Calculated properties

Sb2O3, sheet by GGA-PBE -> calculated band-gap energy 3.4 eV
InSbSe3, ultrathin sheet, at the lattice parameters of BiSbSe3 by HSE -> calculated band-gap energy 1.1 eV
MoOS (space group P4/nmm), on the lattice of ZrOS by DFT-LDA -> calculated band-gap energy 0.0 eV
hexagonal lithium bromide (LiBr) (space group P6_3/mmc) by GW (G0W0@PBE) -> calculated band-gap energy 7.2 eV [experiment: LiBr (rock salt, Fm-3m): band gap = 7.6 eV (mostly low-temperature values)]
stannous sulfide (SnS), ultrathin sheet by HSE -> calculated band-gap energy 1.9 eV
monoclinic CuIn4AuSn4 (space group C2), biaxial ε∥ = -0.75%, (001) plane by GGA-PBEsol -> calculated band-gap energy 0.0 eV
Pt3S3Te2Se, ultrathin sheet, -1% equibiaxial in-plane strain by HSE -> calculated band-gap energy 1.7 eV
InGa3Al2N6 (space group P3m1), +2.25% biaxial strain in the (0001) plane, other dimensions held by PBE0@PBE -> calculated band-gap energy 2.8 eV
rhombohedral In6GaSb7 (space group R3m) by r²SCAN -> calculated band-gap energy 0.0 eV
Y3Ir2Ga2Sb2 (space group C2/m), +1.5% uniaxial strain along [001], other dimensions held by GGA-PBEsol -> calculated band-gap energy 0.0 eV
orthorhombic Rb2SnO2 (space group P2_12_12_1) by PBE0@PBE -> calculated band-gap energy 3.8 eV
tetragonal Ba3ZrHf2O9 (space group P4/mmm), at the lattice parameters of Pb3ZrHf2O9 by TASK -> calculated band-gap energy 4.7 eV